Simulation summary

Q: What does r²SCAN+rVV10 give for orthorhombic SnInGeAs (Pmn2_1)?
A: The volume is 28.3 Å³ per atom.

Task: estimate the HSE06 hybrid DFT result for monoclinic Ga2PbO5 (P2_1/c).
Answer: formation energy per atom -1.43 eV/atom